Simulation summary

## La2LuAl3O9 (Cmmm), at 3 GPa
r²SCAN results
harmonic average of the effective mass of holes over crystal directions: 0.877 m0

## WTe2, free-standing 2D crystal, +1.6% uniaxial strain in its plane, at right angles to a shortest lattice vector
HSE06@PBE results
conduction band minimum below the vacuum level: 3.22 eV

## Zn3InAlO6 (R3m)
GGA-PBE results
calculated smallest direct gap: 1.279 eV

## CdFe2La2 (Pbam, no. 55)
GGA-PBE results
cell volume per atom: 23.7 Å^3/atom

## Fe2BiAlO6 (C2/m, no. 12), on the lattice of ScBiFe2O6
GGA-PBEsol results
density of electronic states g(E) within roughly 0.2 eV on either side of the Fermi level: 0.508 states/eV per atom
spin polarization near EF: -33.23 %
largest local magnetic moment (spin contribution): 1.352 μ_B

## GaSb3Se3Te3 (P3m1, no. 156)
optB88-vdW results
remark: doubtful: it includes the strain energy of another functional's geometry
E_f: -0.25 eV/atom

## ScBN2 (Amm2), on the lattice of AlBN2
rev-vdW-DF2 results
average distance from each atom to its closest neighbor: 1.541 Å
average of the 3 shortest interatomic distances from the Sc site: 1.837 Å

## MoZrTi2C4 (C2/m, no. 12)
PET-OMat-S (machine-learned potential) results
shear modulus (VRH average): 172.1 GPa
modulus of elasticity (Hill average): 422.3 GPa
isotropic Poisson ratio (VRH): 0.227
polycrystalline P-wave velocity: 8.776 km/s
vt (polycrystal): 5.218 km/s
θD from the mean sound velocity: 776.6 K

## Ge2SiN4 (Pm, no. 6), +3.6% shear strain between [001] and [010]
GGA-PBEsol results
average distance from each atom to its closest neighbor: 1.785 Å
smallest first-neighbour distance of nitrogen: 1.737 Å
distance from nitrogen to the furthest atom in its first coordination sphere: 1.874 Å

## Li3AlAs2Mo2O14 (P-1, no. 2), -1.2% uniaxial strain along [001]
SevenNet-0+D3(BJ) (machine-learned potential) results
strain energy per atom: 0.522 meV atom⁻¹
stress along the uniaxial loading direction (positive for tension): -1.235 GPa

## Na3As (P63/mmc)
GGA-PBE results
lowest zone-centre optic mode frequency (negative when imaginary): 61.77 cm-1

## Mo3WC4 (Pmm2, no. 25)
rSCAN results
remark: doubtful: it includes the strain energy of another functional's geometry
E_f: -0.23 eV/atom